Task: estimate the DFT-r2SCAN result for Mg$_3$PdCu$_2$ (space group P4/mmm).
Answer: absorption cross section per particle volume (C$_{abs}$/V) for a small sphere immersed in water, 400 to 700 nm 20 μm²/μm³ and absorption cross section per particle volume (C$_{abs}$/V) for a small sphere immersed in water, 700 to 1350 nm 1.9 μm²/μm³

Q: What does DFT-r2SCAN give for Y$_2$Rh$_5$Zn$_2$Sb (space group P4/mbm)?
A: The absorption cross section per particle volume (C$_{abs}$/V) for a small sphere immersed in water, 400 to 700 nm is 17 μm²/μm³ and the absorption cross section per particle volume (C$_{abs}$/V) for a small sphere immersed in water, 700 to 1350 nm is 4.5 μm²/μm³.

Q: What does r2SCAN+rVV10 give for La$_8$PSe$_4$S$_3$ (space group R$\bar{3}$m)?
A: The absorption cross section per particle volume (C$_{abs}$/V) for a small sphere immersed in water, 400 to 700 nm is 26 μm²/μm³ and the absorption cross section per particle volume (C$_{abs}$/V) for a small sphere immersed in water, 700 to 1350 nm is 21 μm²/μm³.

Q: What does DFT-r2SCAN give for MgZr$_2$Pd$_2$ (space group P4/mbm)?
A: The absorption cross section per particle volume (C$_{abs}$/V) for a small sphere immersed in water, 400 to 700 nm is 16 μm²/μm³ and the absorption cross section per particle volume (C$_{abs}$/V) for a small sphere immersed in water, 700 to 1350 nm is 5.4 μm²/μm³.

Q: What does DFT-r2SCAN give for Rh$_3$Se$_2$ (space group C2/c)?
A: The absorption cross section per particle volume (C$_{abs}$/V) for a small sphere immersed in water, 400 to 700 nm is 12 μm²/μm³ and the absorption cross section per particle volume (C$_{abs}$/V) for a small sphere immersed in water, 700 to 1350 nm is 3.8 μm²/μm³.

Q: What does DFT-r2SCAN give for CaAu$_3$Ge (space group I4mm)?
A: The absorption cross section per particle volume (C$_{abs}$/V) for a small sphere immersed in water, 400 to 700 nm is 24 μm²/μm³ and the absorption cross section per particle volume (C$_{abs}$/V) for a small sphere immersed in water, 700 to 1350 nm is 6.3 μm²/μm³.

Task: estimate the DFT-r2SCAN result for TiNi4Ge (space group C2/m).
Answer: absorption cross section per particle volume (C$_{abs}$/V) for a small sphere immersed in water, 400 to 700 nm 10 μm²/μm³ and absorption cross section per particle volume (C$_{abs}$/V) for a small sphere immersed in water, 700 to 1350 nm 5.3 μm²/μm³

Task: estimate the r2SCAN+rVV10 result for Zr$_4$SiTe$_5$ (space group C2/m).
Answer: absorption cross section per particle volume (C$_{abs}$/V) for a small sphere immersed in water, 400 to 700 nm 17 μm²/μm³ and absorption cross section per particle volume (C$_{abs}$/V) for a small sphere immersed in water, 700 to 1350 nm 5.6 μm²/μm³

Task: estimate the r2SCAN+rVV10 result for La$_4$AsS$_3$ (space group I4/mmm).
Answer: absorption cross section per particle volume (C$_{abs}$/V) for a small sphere immersed in water, 400 to 700 nm 17 μm²/μm³ and absorption cross section per particle volume (C$_{abs}$/V) for a small sphere immersed in water, 700 to 1350 nm 30 μm²/μm³

Q: What does DFT-r2SCAN give for Co2RuGa3 (space group P4/mmm)?
A: The absorption cross section per particle volume (C$_{abs}$/V) for a small sphere immersed in water, 400 to 700 nm is 18 μm²/μm³ and the absorption cross section per particle volume (C$_{abs}$/V) for a small sphere immersed in water, 700 to 1350 nm is 6.2 μm²/μm³.

Q: What does DFT-r2SCAN give for AuZn (space group P2/m)?
A: The absorption cross section per particle volume (C$_{abs}$/V) for a small sphere immersed in water, 400 to 700 nm is 15 μm²/μm³ and the absorption cross section per particle volume (C$_{abs}$/V) for a small sphere immersed in water, 700 to 1350 nm is 1.4 μm²/μm³.

Q: What does DFT-r2SCAN give for Sc$_8$Ge$_3$BiTe$_4$ (space group R$\bar{3}$m)?
A: The absorption cross section per particle volume (C$_{abs}$/V) for a small sphere immersed in water, 400 to 700 nm is 14 μm²/μm³ and the absorption cross section per particle volume (C$_{abs}$/V) for a small sphere immersed in water, 700 to 1350 nm is 4.0 μm²/μm³.

Task: estimate the DFT-r2SCAN result for Ca$_3$ZrTa$_3$N$_8$ (space group R$\bar{3}$m).
Answer: absorption cross section per particle volume (C$_{abs}$/V) for a small sphere immersed in water, 400 to 700 nm 4.2 μm²/μm³ and absorption cross section per particle volume (C$_{abs}$/V) for a small sphere immersed in water, 700 to 1350 nm 13 μm²/μm³

Q: What does DFT-r2SCAN give for Ti$_6$GaSb$_2$ (space group P$\bar{6}$2m)?
A: The absorption cross section per particle volume (C$_{abs}$/V) for a small sphere immersed in water, 400 to 700 nm is 15 μm²/μm³ and the absorption cross section per particle volume (C$_{abs}$/V) for a small sphere immersed in water, 700 to 1350 nm is 4.6 μm²/μm³.

Q: What does DFT-r2SCAN give for PtTi$_4$S$_8$ (space group C2/m)?
A: The absorption cross section per particle volume (C$_{abs}$/V) for a small sphere immersed in water, 400 to 700 nm is 16 μm²/μm³ and the absorption cross section per particle volume (C$_{abs}$/V) for a small sphere immersed in water, 700 to 1350 nm is 8.4 μm²/μm³.

Q: What does DFT-r2SCAN give for Zr$_8$Cu (space group I4/mmm)?
A: The absorption cross section per particle volume (C$_{abs}$/V) for a small sphere immersed in water, 400 to 700 nm is 15 μm²/μm³ and the absorption cross section per particle volume (C$_{abs}$/V) for a small sphere immersed in water, 700 to 1350 nm is 3.9 μm²/μm³.

Task: estimate the DFT-r2SCAN result for La3Pd3Al8 (space group Immm).
Answer: absorption cross section per particle volume (C$_{abs}$/V) for a small sphere immersed in water, 400 to 700 nm 14 μm²/μm³ and absorption cross section per particle volume (C$_{abs}$/V) for a small sphere immersed in water, 700 to 1350 nm 3.9 μm²/μm³

Q: What does DFT-r2SCAN give for Zr$_2$O (space group P$\bar{3}$m1)?
A: The absorption cross section per particle volume (C$_{abs}$/V) for a small sphere immersed in water, 400 to 700 nm is 18 μm²/μm³ and the absorption cross section per particle volume (C$_{abs}$/V) for a small sphere immersed in water, 700 to 1350 nm is 4.8 μm²/μm³.

Q: What does r2SCAN+rVV10 give for BiIn$_2$Te$_3$ (space group Immm)?
A: The absorption cross section per particle volume (C$_{abs}$/V) for a small sphere immersed in water, 400 to 700 nm is 12 μm²/μm³ and the absorption cross section per particle volume (C$_{abs}$/V) for a small sphere immersed in water, 700 to 1350 nm is 4.2 μm²/μm³.

Q: What does r2SCAN+rVV10 give for hexagonal Bi$_2$Ge$_2$Te$_5$?
A: The absorption cross section per particle volume (C$_{abs}$/V) for a small sphere immersed in water, 400 to 700 nm is 6.6 μm²/μm³ and the absorption cross section per particle volume (C$_{abs}$/V) for a small sphere immersed in water, 700 to 1350 nm is 1.8 μm²/μm³.

Task: estimate the DFT-r2SCAN result for Zr5MoN6 (space group C2/m).
Answer: absorption cross section per particle volume (C$_{abs}$/V) for a small sphere immersed in water, 400 to 700 nm 30 μm²/μm³ and absorption cross section per particle volume (C$_{abs}$/V) for a small sphere immersed in water, 700 to 1350 nm 2.9 μm²/μm³

Q: What does DFT-r2SCAN give for HfZrGe (space group I4/mmm)?
A: The absorption cross section per particle volume (C$_{abs}$/V) for a small sphere immersed in water, 400 to 700 nm is 16 μm²/μm³ and the absorption cross section per particle volume (C$_{abs}$/V) for a small sphere immersed in water, 700 to 1350 nm is 5.6 μm²/μm³.

Q: What does DFT-r2SCAN give for antiperovskite Co$_3$InN?
A: The absorption cross section per particle volume (C$_{abs}$/V) for a small sphere immersed in water, 400 to 700 nm is 15 μm²/μm³ and the absorption cross section per particle volume (C$_{abs}$/V) for a small sphere immersed in water, 700 to 1350 nm is 4.0 μm²/μm³.

Q: What does DFT-r2SCAN give for ScAg$_2$Sb (space group P4/mmm)?
A: The absorption cross section per particle volume (C$_{abs}$/V) for a small sphere immersed in water, 400 to 700 nm is 16 μm²/μm³ and the absorption cross section per particle volume (C$_{abs}$/V) for a small sphere immersed in water, 700 to 1350 nm is 5.9 μm²/μm³.

Q: What does DFT-r2SCAN give for BaIr$_2$P$_2$ (space group C2/c)?
A: The absorption cross section per particle volume (C$_{abs}$/V) for a small sphere immersed in water, 400 to 700 nm is 16 μm²/μm³ and the absorption cross section per particle volume (C$_{abs}$/V) for a small sphere immersed in water, 700 to 1350 nm is 5.1 μm²/μm³.

Task: estimate the DFT-r2SCAN result for Sc$_5$Ga$_5$Al$_2$ (space group C2/m).
Answer: absorption cross section per particle volume (C$_{abs}$/V) for a small sphere immersed in water, 400 to 700 nm 14 μm²/μm³ and absorption cross section per particle volume (C$_{abs}$/V) for a small sphere immersed in water, 700 to 1350 nm 5.6 μm²/μm³

Q: What does DFT-r2SCAN give for ZrTa$_2$Ga$_4$ (space group I4/mmm)?
A: The absorption cross section per particle volume (C$_{abs}$/V) for a small sphere immersed in water, 400 to 700 nm is 12 μm²/μm³ and the absorption cross section per particle volume (C$_{abs}$/V) for a small sphere immersed in water, 700 to 1350 nm is 4.4 μm²/μm³.

Task: estimate the DFT-r2SCAN result for Ag2Au6Zn3 (space group C2/m).
Answer: absorption cross section per particle volume (C$_{abs}$/V) for a small sphere immersed in water, 400 to 700 nm 26 μm²/μm³ and absorption cross section per particle volume (C$_{abs}$/V) for a small sphere immersed in water, 700 to 1350 nm 1.5 μm²/μm³

Task: estimate the DFT-r2SCAN result for Sc4NiZn2Ga (space group R-3m).
Answer: absorption cross section per particle volume (C$_{abs}$/V) for a small sphere immersed in water, 400 to 700 nm 15 μm²/μm³ and absorption cross section per particle volume (C$_{abs}$/V) for a small sphere immersed in water, 700 to 1350 nm 8.9 μm²/μm³

Task: estimate the DFT-r2SCAN result for Ca$_4$Zn$_2$In (space group R$\bar{3}$m).
Answer: absorption cross section per particle volume (C$_{abs}$/V) for a small sphere immersed in water, 400 to 700 nm 35 μm²/μm³ and absorption cross section per particle volume (C$_{abs}$/V) for a small sphere immersed in water, 700 to 1350 nm 4.7 μm²/μm³

Q: What does DFT-r2SCAN give for TiTa4Nb (space group P-3m1)?
A: The absorption cross section per particle volume (C$_{abs}$/V) for a small sphere immersed in water, 400 to 700 nm is 18 μm²/μm³ and the absorption cross section per particle volume (C$_{abs}$/V) for a small sphere immersed in water, 700 to 1350 nm is 3.4 μm²/μm³.

Q: What does DFT-r2SCAN give for ordered Ag$_2$Te$_{0.5}$S$_{0.5}$ (space group C2/c)?
A: The absorption cross section per particle volume (C$_{abs}$/V) for a small sphere immersed in water, 400 to 700 nm is 9.8 μm²/μm³ and the absorption cross section per particle volume (C$_{abs}$/V) for a small sphere immersed in water, 700 to 1350 nm is 2.8 μm²/μm³.